[HSE12s] cubic InN, ε_biax = -1.5% in the (110) plane: calculated band-gap energy = 0.7 eV [lab value: unstrained InN (zincblende, F-43m): band gap = 0.61 eV (direct)]
[LDA] Sr6SiGeO2 (Imm2), at 1.5 GPa: calculated band-gap energy = 0.0 eV
[HSE06] AuPd3 (I4/mmm), -2.25% biaxial (100) strain at constant perpendicular cell length: calculated band-gap energy = 0.0 eV
[HSE06] CoNb4PdTi6 (I4/mmm), ε_biax = +0.5% in the (110) plane: calculated band-gap energy = 0.0 eV
[DD-r²SCANH] Bi2CaOS3 (Cm): calculated band-gap energy = 2.1 eV
[r2SCAN] Bi3Hf4Sb3Sn2 (Fmm2): calculated band-gap energy = 0.0 eV
[evGW0@r²SCAN] N4Zr3 (R-3m), ε_biax = -1.6% in the (0001) plane: calculated band-gap energy = 1.4 eV [lab value: unstrained N4Zr3 (cubic Th3P4 type, I-43d): band gap = 1.6 eV (direct; spectroscopy combined with theory, soft X-ray spectroscopy)]
[PBEsol] CuPPd (F-43m): calculated band-gap energy = 0.0 eV